Calculations on hexagonal Hf2S [No. 194] (+2.25% shear deformation between [0001] and [11-20]) with PET-OMat-S (machine-learned potential) yield a strain-induced change in total energy of 2.940 meV per atom and a shearing stress (τ) of 2.105 GPa.